Simulation summary

kesterite Cu$_{2}$GeTe$_{4}$Zn, (001)-plane biaxial strain: -1.5%, cell clamped out of plane | DFT (r2SCAN) | avg. NN distance r$_{NN}$ 2.554 Å | shortest Te–neighbor distance in the first coordination shell 2.530 Å | largest Te–ligand distance in the first coordination shell 2.623 Å
Be5Sc [P6/mmm] | PBEsol+SOC | formation energy from the elements -0.20 eV atom⁻¹